Ga2Cu2MgCa [P-3m1, no. 164] by r²SCAN => shortest Cu–Ga distance 2.46 angstrom, shortest Mg–Cu distance 2.75 angstrom, shortest Ca–Ga distance 3.20 angstrom
NpLiNSe [R-3m, no. 166] by r²SCAN => shortest Np–N distance 2.29 angstrom, shortest Li–Se distance 2.43 angstrom
CuCaO2 [Cmcm, no. 63] by r2SCAN+U => shortest Cu–O distance 1.91 angstrom, shortest Ca–O distance 2.29 angstrom
AsP [P3m1, no. 156] by r2SCAN+rVV10 => shortest As–P distance 2.37 angstrom
Zr2CuZn3 [Pmm2] by r²SCAN => shortest Cu–Zn distance 2.46 angstrom, nearest-neighbour Zn–Zn distance 2.46 angstrom, shortest Zr–Cu distance 2.87 angstrom, shortest Zr–Zn distance 2.87 angstrom
EuSHBr [P6_3mc, no. 186] by r2SCAN+rVV10 => shortest H–S distance 1.34 angstrom, shortest Eu–S distance 2.89 angstrom, shortest H–Br distance 3.05 angstrom
Sn2AuAg [P2_1/m, no. 11] by r²SCAN => shortest Ag–Sn distance 2.79 angstrom, shortest Au–Sn distance 2.84 angstrom
Nd4MgRu [F-43m] by r²SCAN => shortest Nd–Ru distance 2.83 angstrom, nearest-neighbour Mg–Mg distance 3.11 angstrom, shortest Nd–Mg distance 3.44 angstrom
C10H8Ag3ClN2O4S2 [C2/c, no. 15] by r2SCAN+rVV10 => shortest C–H distance 1.08 angstrom, shortest C–N distance 1.34 angstrom, shortest O–Cl distance 1.45 angstrom, shortest C–S distance 1.76 angstrom, shortest Ag–N distance 2.24 angstrom, shortest Ag–S distance 2.37 angstrom
Co2Ti2Sc [P4/mbm, no. 127] by r²SCAN => shortest Ti–Co distance 2.55 angstrom, shortest Sc–Co distance 2.77 angstrom
AlCo4Sc3 [Pmmm, no. 47] by r²SCAN => shortest Co–Al distance 2.56 angstrom, shortest Sc–Co distance 2.60 angstrom
Ba5Ca4Mg2 [Pbam] by r²SCAN => shortest Ca–Mg distance 3.53 angstrom, shortest Ba–Mg distance 3.74 angstrom, shortest Ba–Ca distance 4.19 angstrom